{"formula": "Hf-Au-Al-In compound Hf4Au2AlIn", "sg": "P4/nmm", "case": "2 + 2 superlattice", "xc": "DFT-r2SCAN", "density of states within about 0.4 eV of the Fermi level [states/eV per atom]": 0.762}
{"formula": "Ca2Ni3CuSiGe", "sg": "P3m1", "case": "2 + 2 superlattice", "xc": "DFT-HSE06", "density of states within about 0.4 eV of the Fermi level [states/eV per atom]": 0.389}
{"formula": "V-Cr-Au compound V3Cr3Au2", "sg": "R-3", "case": "2 + 2 superlattice", "xc": "OFR2", "density of states within about 0.4 eV of the Fermi level [states/eV per atom]": 1.284}
{"formula": "Ru2NiPt8Au", "sg": "Pmm2", "case": "2 + 2 superlattice", "xc": "DFT-PBEsol", "density of states within about 0.4 eV of the Fermi level [states/eV per atom]": 1.480, "spin polarisation near the Fermi level [%]": -6.88, "largest spin moment on one atom [μB]": 0.705}
{"formula": "Ta4ReWMn2", "sg": "Pmm2", "xc": "DFT-HSE06", "density of states within about 0.4 eV of the Fermi level [states/eV per atom]": 0.345}
{"formula": "Zr-Sn-Pt compound Zr2SnPt", "sg": "C2/m", "case": "4 + 4 superlattice", "xc": "HSE12s", "density of states within about 0.4 eV of the Fermi level [states/eV per atom]": 0.528}
{"formula": "tantalum platinum selenide (TaPtSe4)", "sg": "P-3m1", "case": "1 + 1 superlattice", "xc": "rev-vdW-DF2", "density of states within about 0.4 eV of the Fermi level [states/eV per atom]": 0.348, "shear modulus (Hill average) [GPa]": 24.69, "Young's modulus (Hill average) [GPa]": 61.56, "elastic constant C11 [GPa]": 129.1, "elastic constant C12 [GPa]": 37.92, "elastic constant C13 [GPa]": 19.80}
{"formula": "Ti-Ta-Bi compound TiTaBi", "sg": "P4/nmm", "xc": "WC", "remark": "doubtful: the average over energy may be far from the value at the Fermi level itself, and can even change the other way", "density of states within about 0.4 eV of the Fermi level [states/eV per atom]": 0.735}
{"formula": "manganese cobalt silicide (MnCoSi)", "sg": "P6_3/mmc", "lab value": "MnCoSi (TiNiSi type, Pnma): ordered moment = 2.6 μB (for Mn)", "xc": "DFT-r2SCAN", "density of states within about 0.4 eV of the Fermi level [states/eV per atom]": 0.537, "spin polarisation near the Fermi level [%]": -16.41, "largest spin moment on one atom [μB]": 3.405}
{"formula": "NbAu4Ag", "sg": "P4/mmm", "xc": "TPSS", "density of states within about 0.4 eV of the Fermi level [states/eV per atom]": 0.480}
{"formula": "ordered LaGe0.25Si0.75", "sg": "Pmm2", "xc": "HSE12s+SOC", "density of states within about 0.4 eV of the Fermi level [states/eV per atom]": 0.666}
{"formula": "manganese vanadium silicide (Mn2VSi)", "sg": "F-43m", "xc": "PBEsol+SOC", "remark": "doubtful", "density of states within about 0.4 eV of the Fermi level [states/eV per atom]": 1.351, "largest spin moment on one atom [μB]": 1.600, "largest orbital moment on one atom, in size [μB]": 0.004}
{"formula": "lanthanum iron ruthenium germanide (La2FeRuGe2)", "sg": "P-4m2", "case": "1 + 1 superlattice", "xc": "DFT (LDA)", "density of states within about 0.4 eV of the Fermi level [states/eV per atom]": 0.838}
{"formula": "ordered InSe0.5S0.5", "sg": "P4/nmm", "case": "2 + 2 superlattice", "xc": "DFT-r2SCAN", "density of states within about 0.4 eV of the Fermi level [states/eV per atom]": 0.419}
{"formula": "lutetium scandium copper silicide (LuScCu2Si2)", "sg": "P-3m1", "case": "1 + 1 superlattice", "xc": "optB88-vdW", "density of states within about 0.4 eV of the Fermi level [states/eV per atom]": 0.430}
{"formula": "Zr-Ta-Au compound Zr2TaAu", "sg": "P4/mmm", "xc": "DFT-r2SCAN", "density of states within about 0.4 eV of the Fermi level [states/eV per atom]": 0.967}